Calculated properties

According to MACE-MPA-0 (machine-learned potential), MoCo3Si4 (molybdenum cobalt silicide) (R3, no. 146) (+1.5% biaxial strain in the (10-10) plane) has an atomic volume of 12.0 Å^3/atom.